With PBE+D3(BJ), we obtain for monoclinic ordered SnS<sub>1.75</sub>Se<sub>0.25</sub> (Pm) (+3% uniaxial strain along [100]) a longest distance from Sn to its first shell of neighbours of 2.729 Å and a mean transverse strain of -0.845 %.
With r²SCAN, we obtain for monoclinic ordered Sn<sub>0.25</sub>Ge<sub>0.75</sub>Se (C2/m) (-1% biaxial strain in the (001) plane) a longest distance from Sn to its first shell of neighbours of 2.955 Å and a strain normal to the (001) plane of 0.543 %.
With GGA-PBE, we obtain for monoclinic BiSnAu<sub>10</sub> (C2) (+0.8% uniaxial strain along [100]) a longest distance from Sn to its first shell of neighbours of 3.047 Å and a mean transverse strain of -0.366 %.
With PBE+D3(BJ), we obtain for monoclinic Sn<sub>2</sub>Ge<sub>2</sub>SSe<sub>7</sub> (Cm) (+2% uniaxial strain along [001]) a longest distance from Sn to its first shell of neighbours of 2.727 Å and a mean transverse strain of -0.676 %.
With GGA-PBE, we obtain for monoclinic Sn<sub>2</sub>In<sub>2</sub>CuAg<sub>3</sub> (Pm) (+1.6% biaxial strain in the (100) plane) a longest distance from Sn to its first shell of neighbours of 3.766 Å and a strain normal to the (100) plane of -2.024 %.
With r²SCAN, we obtain for orthorhombic Sn<sub>4</sub>Pt (Ccce) (-2.4% biaxial strain in the (001) plane) a longest distance from Sn to its first shell of neighbours of 2.999 Å and a strain normal to the (001) plane of 1.664 %.
Calculations on Pb4SnTe5 (C2/m) (+1% biaxial strain in the (100) plane) with GGA-PBEsol yield a longest distance from Sn to its first shell of neighbours of 3.173 Å and a strain normal to the (100) plane of -0.900 %.
With r²SCAN, we obtain for WSnS4 (Imma) a longest distance from Sn to its first shell of neighbours of 2.638 Å.
With GGA-PBEsol, we obtain for orthorhombic Sn<sub>2</sub>CuAg<sub>5</sub> (Pmm2) (-1% biaxial strain in the (100) plane) a longest distance from Sn to its first shell of neighbours of 2.953 Å and a strain normal to the (100) plane of 1.021 %.
With rVV10, we obtain for orthorhombic MoWSn<sub>2</sub>S<sub>8</sub> (Pmm2) a longest distance from Sn to its first shell of neighbours of 2.838 Å.
Calculations on ε-Ag3Sn (Pmmn) (-1.6% uniaxial strain along [001]) with GGA-PBE yield a longest distance from Sn to its first shell of neighbours of 3.074 Å and a mean transverse strain of 0.650 %.
Calculations on monoclinic Sn<sub>2</sub>InCu<sub>3</sub>Ag<sub>2</sub> (Pm) (+1% uniaxial strain along [010]) with GGA-PBE yield a longest distance from Sn to its first shell of neighbours of 3.099 Å and a mean transverse strain of -0.368 %.
Calculations on monoclinic SnPdAg<sub>2</sub> (Pm) (-3% uniaxial strain along [001]) with GGA-PBEsol yield a longest distance from Sn to its first shell of neighbours of 3.149 Å and a mean transverse strain of 1.128 %.
Calculations on orthorhombic SnGeSi<sub>4</sub> (Imm2) (-1.5% biaxial strain in the (001) plane) with GGA-PBEsol yield a longest distance from Sn to its first shell of neighbours of 2.539 Å and a strain normal to the (001) plane of 1.226 %.
Calculations on orthorhombic Ti<sub>2</sub>ZrSnO<sub>8</sub> (Pmm2) (at 9 GPa) with GGA-PBEsol yield a longest distance from Sn to its first shell of neighbours of 2.000 Å and a change in volume of -4.545 %.
Calculations on SnGe2Si3N8 (Pm) (+2.4% biaxial strain in the (010) plane) with GGA-PBE yield a longest distance from Sn to its first shell of neighbours of 2.054 Å and a strain normal to the (010) plane of -0.793 %.
With GGA-PBE, we obtain for monoclinic ordered Sn<sub>0.25</sub>Si<sub>0.75</sub>O<sub>2</sub> (C2/m) (-1% uniaxial strain along [010]) a longest distance from Sn to its first shell of neighbours of 2.070 Å and a mean transverse strain of 0.347 %.
With GGA-PBEsol, we obtain for monoclinic SnGe<sub>4</sub>SSe<sub>4</sub> (C2/m) (+0.5% biaxial strain in the (001) plane) a longest distance from Sn to its first shell of neighbours of 2.910 Å and a strain normal to the (001) plane of -0.311 %.
Calculations on orthorhombic Sn<sub>3</sub>Ag<sub>12</sub>Sb (Pmm2) (-0.8% uniaxial strain along [001]) with r²SCAN yield a longest distance from Sn to its first shell of neighbours of 3.043 Å and a mean transverse strain of 0.300 %.
Calculations on triclinic Sn<sub>3</sub>SeO<sub>6</sub> (P-1) (-1.6% biaxial strain in the (001) plane) with rev-vdW-DF2 yield a longest distance from Sn to its first shell of neighbours of 2.772 Å and a strain normal to the (001) plane of 1.649 %.
With r²SCAN, we obtain for η-Sn<sub>4</sub>Au (Ccce) a longest distance from Sn to its first shell of neighbours of 3.069 Å.
Calculations on orthorhombic ordered Au<sub>3</sub>Sn<sub>0.5</sub>Ge<sub>0.5</sub> (Pmm2) (-1.6% biaxial strain in the (001) plane) with GGA-PBEsol yield a longest distance from Sn to its first shell of neighbours of 2.969 Å and a strain normal to the (001) plane of 2.401 %.
Calculations on monoclinic ordered Sn<sub>0.75</sub>Ge<sub>0.25</sub>Se (Pm) (-0.5% biaxial strain in the (001) plane) with r2SCAN+rVV10 yield a longest distance from Sn to its first shell of neighbours of 2.800 Å and a strain normal to the (001) plane of 0.224 %.
With r²SCAN, we obtain for orthorhombic Ti<sub>2</sub>SnPb<sub>3</sub>O<sub>9</sub> (Cmmm) (at 4.5 GPa) a longest distance from Sn to its first shell of neighbours of 2.041 Å and a change in volume of -2.362 %.